formula	space group	method	bulk modulus [GPa]
LaPt3B	P6/mmm, No. 191	PET-OMat-S (machine-learned potential)	79
YInN2	R-3m, No. 166	PBE	152